Computed values

We ran PBEsol on a Mo atom occupying a Cr lattice site (MoCr) in tetragonal B2CrIr5Sc2 (space group No. 127) (1 in 4) and found that its mean density of states in a window of roughly ±0.4 eV centred on E_F is 0.506 states/eV per atom, its DOS spin polarization near E_F is 39.92 %, its net spin magnetic moment per cell is 8.567 μB and its largest single-site spin moment (m_max) is 2.614 μB. We ran r²SCAN on a (001) slab of monoclinic Bi5Sn2Sr4 (space group No. 10) (9.9 Å film) and found that its mean density of states in a window of roughly ±0.2 eV centred on E_F is 0.579 states/eV per atom. When a (110) slab of inverse Heusler AlCoFe2 (6.0 Å film) is calculated with HISS, the theoretical band gap is 0.00 eV. We ran AM05 on W3Si4 (space group I4/mmm) and found that its mean density of states in a window of roughly ±0.4 eV centred on E_F is 0.207 states/eV per atom.